Computed values

## reactant complex of the gas-phase ligand exchange Cu(P(CH3)3)(acac) + AlCl3 → Cu(P(CH3)3)Cl + Al(acac)Cl2, singlet; acac: acetylacetonate
ωB97M-V//ωB97X-D3(BJ) results
remark: not checked against measurements
relative enthalpy at 298 K (vs. separated reactants): -214.1 kJ mol⁻¹

## Ce(Hf) substitutional point defect at the 180° domain wall with (010) wall plane in FE orthorhombic Pca2_1 Hf0.5Zr0.5O2, with the tetragonal pattern kept and the polar layers in register, cations ordered in planes that alternate along c, charge 0, defect at (0, 0, 0) of the non-polar parent's cell, one defect per 53 Å² of wall
r2SCAN on r2SCAN+rVV10 geometries results
remark: not checked against measurements
magnitude of the defect energy difference between the two domains: 0.000 eV

## h-BN (P63/mmc), Si on B's site next to a vacancy of B, at the measured lattice, charge 0, atom: B with 2 N at 1.41 to 1.44 Å and 1 Si at 2.00 Å, 2.0 Å from the defect
r2SCAN ΔSCF results
remark: such values missed their lab check, which had only other elements
E_B(B 1s) − E_B(B 1s, perfect crystal): -1.37 eV
B 1s initial-state CLS vs. defect-free bulk: -0.69 eV
ΔE_B(B 1s) due to final-state effects (vs. the pristine host): -0.68 eV

## Ir(CH2CH)(C2H4)* dissociation into Ir(CH2CH)* and C2H4* on Ir(100)
RPBE//rev-vdW-DF2 results
remark: the saddle is mainly another motion than the bond's breaking
reaction barrier measured from the adsorbed reactant: 0.99 eV

## uncovered (111) face of copper, N atom (bonded to 2 C and Mo, and to Cu of the surface; one of 2 alike) of intact adsorbed Mo(NtBu)2(NMe2)2, coverage 0.67 per nm²
r2SCAN ΔSCF on r2SCAN+rVV10 geometries results
remark: its lab check passed, but had no case like this
binding energy of the N 1s photoemission line (zero at the Fermi level, calibrated using one measured line): 398.58 eV

## reaction CH3OH* → CH3O* + H* on Ru(10-15) precovered with 0.6 p-cymene per nm², 1.69 nm² cell, cymene: p-cymene
rev-vdW-DF2 results
remark: the search may have missed a lower arrangement of the layer
O-H bond length in the transition state (breaking bond): 1.33 Å
ν‡ (magnitude of the imaginary frequency, fixed slab): 1279 1/cm
q_ads(TS), net Bader charge: -0.32 e
change in forward activation energy on including zero-point energy: -0.22 eV

## hydroxylated α-cristobalite SiO2(101) (single silanols, 4.9 OH/nm²), band of the Si-O stretch of OH bonded to Si (mixed with the bend of OH bonded to Si; motion of the slab's own bonds; 6 modes per cell) at the reacting site before the step O-H* + SiMe3(OMe) → O-SiMe2(OMe)* + CH4, 1.6 nm² cell
r2SCAN+rVV10 results
mean bond distance of the stretching bonds: 1.630 Å
longitudinal interatomic force constant (Cartesian IFC) of the bond: 26.3 eV/Å²
relative weight of the specified vibration in the band: 54 %

## bare TiSi2 (001) substrate (C54 phase), F atom (bonded to Ti of the surface) of reacted CF2 (split into CF (on Si and Ti) and F (on Ti)), coverage 0.64 per nm²
r2SCAN ΔSCF on r2SCAN+rVV10 geometries results
remark: its lab check passed, but had no case like this; the thin slab distorts; the surface is metastable, as it has a lower form; other products may be lower
binding energy of the F 1s photoemission line (zero at the Fermi level, calibrated using one measured line): 683.78 eV

## freestanding (100)-oriented ZrO2 thin film 6 cation layers thick, cut from the ferroelectric orthorhombic Pca2_1 phase, polar axis c, 1×2 cell, bare, doped with 2 Dy for Zr and 1 O vacancy per 51 Å² cell, dopants in the outermost cation layer
LDA on r2SCAN+rVV10 geometries results
remark: the same calculation in r2SCAN+rVV10 missed its lab check; the doped film is only metastable; the doped film is only metastable with the dopants in the middle; includes a rearrangement of a face with the dopants in the middle
ΔE_seg(Dy) relative to the middle of the film, < 0 if favorable: -0.456 eV per Dy

## AlAs (F-43m) with Se on 3.12% of the As sites (6.8×10²⁰ cm⁻³), periodic array of neutral dopants, at the undoped r2SCAN lattice, no spin-orbit coupling
r²SCAN results
remark: the same calculation in HSE06 missed its lab check
theoretical change in the gap between the host-like VBM and CBM on doping: 0.014 eV

## uncovered (111) face of rhodium, Cl atom (in Cl4Ta; bonded to Ta, and to Rh of the surface; one of 3 alike) of the adsorbed product of the step TaCl5 → TaCl4* + Cl*, coverage 1.01 per nm²
RPBE ΔSCF on r2SCAN+rVV10 geometries results
remark: not checked against measurements; the product may have lower forms
ΔE_B(Cl 2p3/2) + Φ(adsorbate-free surface), relative to the average over 5 Cl bonded to Ta in gaseous TaCl5: -2.27 eV

## an extra Pt atom in hydrogenated amorphous silicon nitride (SiN:H) with 20% H, charge +2, Fermi level at mid-gap, mean over cells' lowest sites
HSE06 on r2SCAN geometries results
remark: not checked against measurements; the glass is a bond-switching model; the glass settled further in some cells; charge or spin leaves the guest in some cells; this method may prefer other sites
dissolution energy with respect to a free Pt atom: -1.67 eV

## β-phase Si3N4(0001) with NH2 at 6.0 and NH at 6.0 per nm², following replacement of 4.0 NH2 per nm² with F, one impact of a neutral 50 eV Ar atom, incident along the normal, aimed at a point 0.1 Å from the highest Si atom, on a line that passes 0.54 Å from H 0.8 Å above the top and 0.95 Å from N at the top, slab at 0 K, depths below the host's highest atom, negative above it
r2SCAN molecular dynamics results
remark: one trajectory, not a mean
projectile's kinetic energy 0.8 fs into the simulation: 50.01 eV
projectile's kinetic energy 5 fs into the simulation: 49.95 eV
projectile's kinetic energy 9.2 fs into the simulation: 49.19 eV
projectile's kinetic energy 13.4 fs into the simulation: 44.57 eV
projectile's kinetic energy 18 fs into the simulation: 34.33 eV
projectile's kinetic energy 23.3 fs into the simulation: 25.65 eV

## bare buckled-dimer Ge(100)-p(2×2) + Cl (9.4 nm⁻²), recoil ejection of GeCl3 from the surface, kick along the outward normal to the group GeCl3 as a whole, which has 1 Ge-Ge bond to the surface and whose Ge lies 1.39 Å below the highest atom, 1.28 nm² cell at 0 K
r²SCAN results
remark: this method missed its lab check on differences between elements' cohesive energies
energy to remove a neutral GeCl3 fragment to infinity without any relaxation: 2.15 eV

## bilayer of H-MoSeTe (Se-Mo-Te from the bottom) in AbA BcB stacking, sites lettered from the bottom, anions in capitals
optB86b-vdW results
remark: not checked against measurements
valence band edge E_v relative to the vacuum above the top surface: -4.449 eV
CBM vs. vacuum (top surface): -3.603 eV

## a-GaZnO (Ga:Zn = 1:1), Ga atom (bonded to 5 O at 1.83 to 2.33 Å), defect-free, quenched sample 8
r2SCAN with semicore states results
remark: such values missed their lab check; a learned potential made the glass
⁷¹Ga quadrupole coupling constant (C_Q): 22.8 MHz